Simulation summary

monoclinic V₂MgO₂F₈ [C2/m, #12], atomically thin sheet, 1 layer
functional: HISS
E_vac − E_CBM: 5.53 eV

As2Se3, sheet
functional: r2SCAN+D3(BJ)-ATM
E_vac − E_CBM: 4.52 eV

tetragonal ordered PbS₀.₂Se₀.₄Te₀.₄(100) slab [I4mm, #107], 9.3 Å film
functional: r²SCAN
E_vac − E_CBM: 3.63 eV

rhombohedral ordered Cd₀.₆Zn₀.₄Se₀.₂Te₀.₈(11-20) slab [R3m, #160], 6.6 Å film
functional: r²SCAN
E_vac − E_CBM: 3.62 eV

CsNaHgTe2 [I-4m2], (100) surface, 4.8 Å film
functional: r²SCAN
E_vac − E_CBM: 2.86 eV

Sn3S2Se4, sheet
functional: r2SCAN+D3(BJ)
E_vac − E_CBM: 5.17 eV

rhombohedral SnCdO₃(11-20) slab [R3c, #161], 5.5 Å film
functional: r2SCAN+D3(BJ)-ATM
E_vac − E_CBM: 4.88 eV

WSrO₄, slab cut parallel to the (010) plane, about 12 Å thick (on the ordered crystal's own axes), with S for the outermost O
functional: HISS
E_vac − E_CBM: 4.05 eV